r2SCAN meta-GGA run on Be in P6_3/mmc, shear displacement of 1/3[2-1-10] across the (0001) slip plane (remark: not checked against measurements) finished: unstable stacking fault energy γ_usf with in-plane relaxation also allowed = 857 mJ/m², u_max/u_slip on the γ-line, relaxed both normal to the plane and sideways = 0.3
r2SCAN meta-GGA run on a-In–Ga–Zn–O with cation ratio In:Ga:Zn = 10:1:1, O atom (bonded to 2 In and 1 Ga; 2.86 Å from the defect) at interstitial H (charge -1; as H on metal; nearest metals In at 1.8 Å, In at 2.1 Å, Ga at 2.9 Å, In at 3.6 Å and In at 3.7 Å) (remark: not checked against measurements; a learned potential made the glass; usually not the lowest form at this charge; without the cell's charged background, about 0.2 eV higher per unit of positive charge; with the core hole its sign may differ) finished: O 1s binding energy shift in the initial-state approximation, relative to the O mean in the pristine film = -0.38 eV, initial-state chemical shift of the O 1s XPS binding energy from the same atom's defect-free value = -0.16 eV
GGA-PBEsol run on interstitial O at the (8 -9 1 5)/(4 -3 -1 -15) asymmetric grain boundary (86°) of hcp Ru, position 105 in the MLIP stability order of 143 sites (most stable = 1), coverage of 0.97 solute atoms per nm² (remark: not checked against measurements) finished: segregation energy vs. lowest-energy bulk site in Ru (E_seg < 0: bound) = -1.02 eV
detailed balance with unit sticking on r2SCAN+rVV10//rev-vdW-DF2 run on CH3CH(CH3)NCH2 on the Al/Co-terminated (110) surface of CoAl (remark: the same calculation in rev-vdW-DF2 missed its lab check on binding energies; the slab's lower magnetic state isn't used) finished: lg(k_des/s⁻¹) at T = 200 °C = -7.6, lg(k_des/s⁻¹) at T = 300 °C = -3.0, lg(k_des/s⁻¹) at T = 400 °C = 0.1
rev-vdW-DF2 on r2SCAN+rVV10 geometries run on one Hf atom on free-standing graphene with a six-atom hole (one ring) (remark: the same calculation in r2SCAN+rVV10 missed its lab check) finished: E_bind at the most favourable binding site, free-atom reference, positive when bound = 11.04 eV, energy of the lowest-energy site referenced to the adatom on the pristine sheet = -9.42 eV
B3LYP-D4/C-PCM run on second transition state in the aqueous cleavage of the Si-O bond of Si-OH at a corner of the cube Si8O12, whose other corners bear H (a cluster model of SiO2) by HF, 3 further explicit waters, etchant at 1 mol/L, associative path; at this point: Si-O breaks finished: r(Si–O_leaving) = 2.224 Å, magnitude of the imaginary vibrational frequency = 118 cm-1
B2GP-PLYP-D3(BJ)//ωB97X-D3(BJ) run on SeO(OH)⁻ + OH channel of dissociative attachment to SeO(OH)2 in the gas phase (remark: not checked against measurements) finished: thermochemical threshold at 0 K = 1.39 eV
transition-state theory on optB88-vdW//r2SCAN+rVV10 run on clean (110) surface of NiAl, tetrakis(dimethylamido)hafnium adsorbed on a full inhibitor layer of aniline (bound by aniline → C6H6N* + ½ H2; 4.3 per nm²), less one molecule per cell,, lateral cell area: 0.92 nm² (remark: not checked against measurements; crowded by its periodic images; with estimated vibrations) finished: Arrhenius parameter Ea of molecular desorption at 250 °C = 0.97 eV, log10 of the molecular desorption rate constant in s⁻¹ at 150 °C = 7.5, log10 of the molecular desorption rate constant in s⁻¹ at 250 °C = 9.7, log10 of the molecular desorption rate constant in s⁻¹ at 350 °C = 11.2
ωB97M-V//ωB97X-D3(BJ) run on gaseous Ni(N2), name: (dinitrogen)nickel finished: lowest-energy spin multiplicity = 1
r2SCAN-D4//ωB97X-D3(BJ) run on the gas-phase ion-pair formation e⁻ + P(iPr)Cl2 → PCl2⁻ + iPr⁺ + e⁻ (remark: not checked against measurements) finished: thermochemical threshold at 0 K = 8.48 eV
scalar-relativistic Hartree-Fock run on isolated system of two neutral copper atoms, lowest state found, impact parameter b = 0, vs. Ecm (remark: not checked against measurements) finished: minimum interatomic separation R_min in a collision at 1 eV = 1.915 Å, minimum interatomic separation R_min in a collision at 3 eV = 1.723 Å, minimum interatomic separation R_min in a collision at 10 eV = 1.474 Å, minimum interatomic separation R_min in a collision at 30 eV = 1.235 Å, minimum interatomic separation R_min in a collision at 100 eV = 0.977 Å, minimum interatomic separation R_min in a collision at 300 eV = 0.759 Å
PBEsol ΔSCF on r2SCAN geometries run on β-Si3N4, (Va(N)–Si(N)) defect complex, charge 0, on the N site with 3 Si at 1.73 Å and the N site with 3 Si at 1.73 to 1.74 Å, atom: N with 3 Si at 1.72 to 1.73 Å, 4.9 Å from the defect (remark: such values missed their lab check) finished: N 1s XPS chemical shift vs. the equivalent site in the defect-free crystal = -0.12 eV, N 1s core-level binding energy shift relative to the average over N sites in the perfect crystal = -0.03 eV
RPBE//PBE0-D3(BJ) run on gas-phase reaction Al(CH3CH(CH2)CH3)2Br → Al(CH3CH(CH2)CH3)Br + CH3CH(CH2)CH3 (remark: not checked against measurements) finished: reaction enthalpy at 298 K = 267.7 kJ mol⁻¹
r2SCAN-D4//ωB97X-D3(BJ) run on reaction PClBr2(g) + e⁻ → PBr2(g) + Cl⁻(g) (remark: not checked against measurements) finished: thermochemical threshold at 0 K = -0.40 eV
DFT-LDA run on Al/F co-substituted polar orthorhombic Hf0.5Zr0.5O2, Al at 12.5% of the cation sublattice and F at 6.25% of the anion sublattice, zero stress, one Hf14Zr14Al4O60F4 SQS supercell, coherent switching path through the t-phase (remark: not checked against measurements; a more distorted form of the stress-free polar phase is lower; the tetragonal structure is distorted) finished: ferroelectric switching energy barrier = 52.9 meV per formula unit, reaction energy of polarization switching, E_final − E_initial, without dopant rearrangement = 31.2 meV per formula unit, Ps = ΔP/2 along the c axis = 41.7 μC/cm²
HSE06 ΔSCF on r2SCAN geometries run on amorphous In-Ga-Zn oxide (In:Ga:Zn = 4:2:3), O atom (neighbours Ga at 1.92 Å (which has 4 O), Zn at 1.96 Å (3 O), Zn at 2.00 Å (4 O), Zn at 2.13 Å (4 O); 2.62 Å from the defect) at an O vacancy holding one H (charge +1; as H on metal; the missing O was bonded to 2 In and 2 Zn; nearest metals In at 2.0 Å, Zn at 2.2 Å, In at 2.3 Å, Zn at 2.6 Å and In at 3.4 Å) (remark: not checked against measurements; a learned potential made the glass; without the cell's charged background, about 0.2 eV higher per unit of positive charge) finished: O 1s core-level binding energy shift relative to the O average in the defect-free film = 0.52 eV